DFT results

Crystal  Space group  Theory  Result
C5H9NO6S  P-1  r2SCAN+rVV10  shear modulus of elasticity 10.6 GPa; Young's modulus E 26.3 GPa; Poisson's ratio ν 0.24; D<sub>calc</sub> 1.71 g/cm3; B 13.7 GPa; elastic anisotropy index Aᵁ 3.1
PdPtY<sub>2</sub>  Pmc2<sub>1</sub>, #26  DFT-r2SCAN  number of electrons in occupied 4d states per Y atom 1.9; E<sub>F</sub>-referenced center of mass of the occupied Y 4d partial DOS -2.50 eV; number of electrons in occupied 4d states per Pd atom 9.3; E<sub>F</sub>-referenced center of mass of the occupied Pd 4d partial DOS -3.40 eV; number of electrons in occupied 5d states per Pt atom 9.0; E<sub>F</sub>-referenced center of mass of the occupied Pt 5d partial DOS -3.48 eV
IrRu<sub>3</sub>Sc<sub>2</sub>  P6<sub>3</sub>/mmc, #194  DFT-r2SCAN  absorptive part of the interband relative permittivity at 3 eV 19; absorptive part of the interband relative permittivity at 5 eV 8.5
GeSnTe<sub>2</sub>  R3m, #160  r2SCAN+SOC  r2SCAN band gap with spin-orbit coupling 0.00 eV
Bi<sub>2</sub>MgSr  P4/nmm, #129  r2SCAN+rVV10  worst-axis resistivity scaling figure of merit ρ<sub>0</sub> × λ 456 ×10⁻¹⁶ Ω m²
Mg<sub>2</sub>Pt<sub>9</sub>Zn  P4/mmm, #123  DFT-r2SCAN  single-crystal elastic constant C11 286 GPa; single-crystal elastic constant C12 177 GPa; single-crystal elastic constant C13 178 GPa; single-crystal elastic constant C33 289 GPa; single-crystal elastic constant C44 110 GPa; single-crystal elastic constant C66 108 GPa
K3(B12H12)Cl  R-3m  DFT-HSE06  calculated smallest direct gap 6.54 eV; calculated E<sub>g</sub> (with SOC) 6.46 eV
MoRhTiV  F-43m, #216  DFT-r2SCAN  ε′(633 nm) -6.2; imaginary part of the dielectric function at 633 nm 47
GaSmZn  P6<sub>3</sub>/mmc, #194  DFT-r2SCAN  mean Bader charge on samarium atoms 1.45 e; mean Bader charge on zinc atoms -0.49 e; mean Bader charge on gallium atoms -0.97 e
BBaS<sub>4</sub>Y  P2<sub>1</sub>/m, #11  DFT-HSE06  calculated energy gap 2.76 eV
CuNi<sub>3</sub>Sc<sub>2</sub>Si<sub>4</sub>  P-4m2, #115  DFT-r2SCAN  free-carrier plasma energy without interband screening 5.22 eV; smallest principal value of unscreened ħω_p 4.60 eV; lowest volume plasmon energy E<sub>p</sub> 18.38 eV; α<sub>s</sub> (opaque sample) 43 %; visible light transmittance of a 10 nm film 31 %; spectral width of the hyperbolic regime 0.00 eV
La<sub>5</sub>Se<sub>8</sub>Sr  I-4, #82  r2SCAN+rVV10  single-crystal elastic constant C16 1.4 GPa
TaNbFe2  Fm-3m  DFT-r2SCAN  CIE L* 78; CIELAB a* 1; CIELAB b* -1; CIELAB chroma C* 1
InNi<sub>2</sub>Pt  P4/mmm, #123  DFT-r2SCAN  single-crystal elastic constant C11 264 GPa; single-crystal elastic constant C12 153 GPa; single-crystal elastic constant C13 151 GPa; single-crystal elastic constant C33 226 GPa; single-crystal elastic constant C44 108 GPa; single-crystal elastic constant C66 92.0 GPa
AgBr<sub>4</sub>MnTl  P2<sub>1</sub>/m, #11  r2SCAN+U+rVV10  total magnetic moment per atom 0.00 μB per atom
NpRb<sub>3</sub>Sc<sub>2</sub>Te<sub>6</sub>  C2/m, #12  DFT-HSE06  calculated energy gap 1.62 eV